Computed values

2H-MoS₂ (space group P63/mmc) doped with 2.3×10²¹ cm⁻³ fluorine occupying 6.25% of the sulfur sites, bulk layered crystal, periodic array of neutral dopants, at the undoped r2SCAN+rVV10 lattice, site symmetry m, no spin-orbit coupling / TASK on r²SCAN+rVV10 geometries (remark: not checked against measurements; another form is close in energy, and other methods may prefer it) / calculated mean energy of the lowest majority-spin impurity band in the gap (above the valence band edge): 0.28 eV / calculated bottom of the lowest majority-spin impurity band in the gap (above the valence band edge): 0.16 eV / calculated top of the lowest majority-spin impurity band in the gap (above the valence band edge): 0.44 eV / filling of the lowest majority-spin impurity band in the gap: 100 % / share on F of the lowest majority-spin impurity band in the gap: 6 % / share on F's neighbors of the lowest majority-spin impurity band in the gap: 76 %